Crystal; Symmetry; System; Method; Result
trigonal NiTi₂F₉; P3̄m1, #164; -; TM; "density of states within about 0.4 eV of the Fermi level 0.583 states/eV per atom; spin polarisation near the Fermi level 15.35 %; largest spin moment on one atom 1.682 μB"
orthorhombic BaSiOSe₂; P2₁2₁2₁, #19; on the lattice of SrSiOSe2; GGA-PBEsol; bulk modulus 49 GPa